Task: estimate the ωB97M-V//ωB97X-D3(BJ) result for gaseous Ni(PH3) (name: (phosphine)nickel).
Answer: Ni 4s weight in the excess-electron MO of the fragmented anion 51 %, Ni 3d weight in the excess-electron MO of the fragmented anion 40 %, excess-electron orbital weight outside the occupied shells of the isolated atoms (dissociated anion) 5 % and RMS radius of the excess-electron orbital in the fragmented anion 2.0 Å

Q: What does rev-vdW-DF2 give for the band of the symmetric Si-N stretch of NH bonded to two Si (mixed with the antisymmetric Si-O stretch of O bonded to C and Si; the lower in wavenumber of 2 such; one mode per cell) at the reacting site after the step N-H* + Si(nPr)(OMe)3 → N-Si(nPr)(OMe)2* + MeOH on β-Si3N4(0001) with 6.0 NH2 and 6.0 NH per nm² (1.5 nm² cell) (remark: the product may have lower forms)?
A: The d_avg of the bonds involved in the stretching mode is 1.736 Å.

Task: estimate the r2SCAN result for Si_Al-Si_Al in zinc-blende AlAs (space group F-43m, cubic) (charge 0, Cs symmetry, local vibrational mode: the 4th highest of 6 found about its light atoms, mostly of atoms other than the defect's Si and Si, in a phonon gap) (remark: its lab check passed, but had no case like this; the defect has a further local mode, which wasn't calculated).
Answer: harmonic frequency 302 cm-1 and mode wavenumber in the harmonic approximation when both Si atoms in the defect are ³⁰Si rather than ²⁸Si 302 cm-1

Q: What does HSE06 give for a Hg_Ga center in zinc-blende GaP (space group F-43m, cubic) (charge 0, spin 1/2, about Cs symmetry, nucleus: P with 4 Ga at 2.36 Å, 7.84 Å from the atom with the most spin, mean of 2 alike) (remark: probably depends on the cell's size; sensitive to the k-mesh; the isotropic part lacks core polarization)?
A: The ³¹P A-tensor principal component of least magnitude is -1.46 MHz, the ³¹P principal hyperfine coupling constant (intermediate in magnitude) is -1.93 MHz and the ³¹P HFC Azz (principal value of largest magnitude) is 26.9 MHz.